DFT results

Within PBEsol on HSE06 geometries, a Ga–Li defect pair (Ga_Al–Li_Al) in wurtzite aluminum nitride (charge 0, spin 1, about Cs symmetry, nucleus: Al with 4 N at 1.87 to 1.92 Å, 1.92 Å from the atom with the most spin) is found to have a quadrupole coupling constant CQ(²⁷Al) of 5.04 MHz and an integrated spin magnetization in the atom's Voronoi volume of 0.002 electrons.